Q: What does r2SCAN+rVV10 give for a (100)-oriented monoclinic mercury indium telluride HgIn₂Te₂ surface [P2₁/m] (outermost layer Te, subsurface In, Te and HgIn)?
A: The outer atoms move out from slab middle (Te) is 0.11 Å.

Q: What does r2SCAN with HSE06 band edges give for a P-site vacancy in orthorhombic lithium phosphide Li₃P₇ [P2₁2₁2₁] (site 4a at 0.03 0.94 0.57) (remark: further charges may be stable)?
A: The emission width at 300 K (hole capture at charge 0) is 0.34 eV.

Task: estimate the r2SCAN+rVV10 result for a neutral S vacancy in SnS [Cmcm] (S-rich).
Answer: unrelaxed formation energy 2.52 eV and change of net moment 0.0 μB

Task: estimate the r2SCAN with HSE06 band edges result for a substitutional Cl impurity at the O site in monoclinic calcium tantalum oxide Ca₂Ta₂O₇ [C2/m] (site 8j at 0.23 0.16 0.21, in the growth that favours it most).
Answer: formation energy with Fermi level at valence band top (charge +1) -2.49 eV, formation energy with Fermi level at valence band top (charge 0) 1.82 eV and formation energy with Fermi level at valence band top (charge -1) 7.19 eV

Task: estimate the DFT-r2SCAN result for a (111̄)-oriented monoclinic indium gallium nitride In₃GaN₄ surface [Cm] (outermost layer InGaN₂, subsurface In₂N₂ and, on the other side, outermost layer In₂N₂, subsurface InGaN₂).
Answer: mean surface energy 1.42 J/m², filled surface states above valence top 0.14 eV and mean tensile surface stress averaged over directions -0.9 N/m

Task: estimate the DFT-HSE06 result for a (001)-oriented triclinic MoSb₂O₆ surface [P1̄] (outermost layer 4 O, subsurface 4 Sb, from the bulk band edges).
Answer: electron affinity 5.2 eV

Q: What does DFT-HSE06 give for N on Te's site in Cu2ZrTe3 [C2/m] (site 4i at 0.08 0 0.82)?
A: The transition level above valence band (0/-1) is 0.02 eV and the transition level below conduction band (0/-1) is 0.28 eV.

Q: What does DFT-r2SCAN give for a random alloy of MoₓSn₁₋ₓNi₃ (x = 0.25) [Pmmn]?
A: The volume is 12 Å³ per atom.